Computed values

A hydrogen interstitial neighboring a hafnium-site vacancy in monoclinic HfO2 (M_tot = 1 μ_B at q = -2, M_tot = 0 μ_B at q = -3) was studied in DFT (r2SCAN) (remark: one charge is never the lowest (negative U); the host also self-traps holes; from an extrapolated curve; such barriers missed their lab check, and real ones can be far lower), where its classical hole capture barrier at charge -3 from the configuration coordinate diagram equals 0.00 eV and its Marcus barrier for hole capture in charge state -3 equals 0.03 eV.